Calculated properties

formula, space group, case, method, remark, ΔE_sub [eV]
Li₂Sr, "Fd-3m, No. 227", "La replacing Sr, 1/16 substitution", DFT-r2SCAN, doubtful: it includes the strain energy of another functional's geometry, 0.53